Computed values

GGA-PBEsol run on Ti3CN2 in I4/mmm finished: a-axis length = 2.991 Å, lattice parameter c = 12.74 Å, density = 5.353 g/cm³, mean NN distance = 2.108 Å, minimum atomic pair distance r_min = 2.102 Å